Simulation summary

Crystal, System, Functional, Remark, Distance from Si to its nearest bonded C neighbour [Å], Length of the longest silicon–carbon bond [Å], Minimum Si–Ta bond distance to the substrate [Å], Distance from Si to the farthest surface Ta atom bonded to it [Å], Perpendicular height above the outermost heavy atom of the adsorbate-free substrate [Å]
clean Ta(110), "Si atom (in C3H9Si; bonded to 3 C, and to 3 Ta of the surface) of reacted SiMe3Cl (split into C3H9Si (on Ta) and Cl (on Ta)), at a coverage of 0.81/nm²", r2SCAN+rVV10, other products may be lower, 1.89, 1.93, 2.74, 2.79, 2.3